{"formula": "periclase (magnesium oxide)", "case": "N–Na complex (N_O–Na_Mg), charge 0, spin 1, about C2v symmetry, nucleus: Mg with 5 O at 1.99 to 2.09 Å and 1 N at 2.19 Å, 2.19 Å from the atom with the most spin", "xc": "DFT-HSE06", "²⁵Mg nuclear quadrupole coupling constant [MHz]": 2.70, "η": 0.11, "atomic spin population (Voronoi partitioning) [electrons]": 0.026, "net p-electron spin within the atom's projector augmented-wave sphere [electrons]": 0.004, "d-projected spin magnetization within the atom's PAW sphere [electrons]": 0.004}